According to HSE06 ΔSCF on r²SCAN geometries, a Zn atom (neighbours O at 1.96, 1.97, 1.97 and 2.00 Å; nearest metal Ga at 2.76 Å) in amorphous InGaZnO4 with a low mass density of 5.24 g cm⁻³ (pristine structure from quench run 2) (remark: not checked against measurements; a learned potential made the glass) has a Zn 2p binding energy relative to the average for zinc in the defect-free film of 0.13 eV.